α-cristobalite SiO2(101) with 4.9 F per nm², ligand transfer F* + Htfac → tfac* + HF (tfac = trifluoroacetylacetonate), which hands tfac to a top Si atom (originally bonded to 3 O and 1 F), 1.63 nm² cell by rev-vdW-DF2//r2SCAN+rVV10 (remark: r2SCAN+rVV10 missed its lab check on barriers) -> activation barrier (from the adsorbed state) 1.32 eV, transition-state energy (relative to the separated reactants) 0.87 eV, reverse barrier (from the adsorbed products) 0.02 eV